Calculated properties

crystal & symmetry & system & method & result \\
\hline
indium tin oxide (In$_{2}$SnO$_{5}$) & C2/c & - & HSE06 & enthalpy of formation -1.61 eV atom⁻¹ \\
ZnAl2S4 & P-3m1 & element: S, face: (0 0 1) & r²SCAN+D4 & surface sulfur vacancy formation energy 4.58 eV \\
Cs2 Ge4 Li2 O15 Ta2 & R32 & - & r2SCAN & average volume per atom 15.6 Å³/atom \\
V-Ni-Cu-Ga compound V$_{3}$Ni$_{9}$Cu$_{3}$Ga & P2$_{1}$/m & - & r2SCAN & average volume per atom 11.2 Å³/atom \\
Pt5Cu3P2 & I4/mmm & (001) surface & r2SCAN & surface energy 0.96 J m⁻² \\
titanium nitride (Ti$_{6}$N) & P-31m & - & r2SCAN & volumetric mass density 4.65 g/cc; cohesive energy (E$_{coh}$) 5.30 eV atom⁻¹; density of states at the Fermi energy 0.754 per eV per atom \\
As1 Sc1 Te1 & P4/nmm & - & r2SCAN & average volume per atom 22.4 Å³/atom \\
Na3Hf3W8N16 & P-3m1 & - & r²SCAN+rVV10 & G-modulus 124 GPa; tensile modulus 308 GPa \\
Br2 F2 Pt1 & P2$_{1}$/c & - & rev-vdW-DF2 & total magnetic moment per atom 0.00 μ_B/atom \\
RhTi3V4S14 & P3 & (0001) surface & r2SCAN & r2SCAN E$_{ads}$(H$_{2}$, molecular) -0.37 eV \\
Rh-Au-Sn compound RhAuSn$_{2}$ & P2$_{1}$/m & - & r2SCAN & volumetric mass density 11.23 g/cc; energy above the convex hull of competing phases 149 meV/atom; cohesive energy (E$_{coh}$) 4.03 eV atom⁻¹; density of states at the Fermi energy 0.44 per eV per atom \\
F4 Mo1 O1 & I4 & - & G₀W₀@r²SCAN & minimum direct G0W0 band gap (r2SCAN starting point) 7.15 eV; G₀W₀/r²SCAN gap difference E$_{g}$(direct) − E$_{g}$(fundamental) 0.12 eV \\
TeSeO4 & Pca21 & - & r²SCAN+rVV10 & enthalpy of formation -0.92 eV atom⁻¹ \\
ScTiTaOs4Al & P4/mmm & (312) surface & PBEsol & surface energy 3.13 J m⁻² \\
Th-Co-Ir compound Th$_{4}$Co$_{17}$Ir$_{3}$ & P-62m & - & r2SCAN & average volume per atom 14.8 Å³/atom \\
S4 Sc1 Si1 Tl1 & C2/m & - & r2SCAN & total magnetic moment per atom 0.00 μ_B/atom \\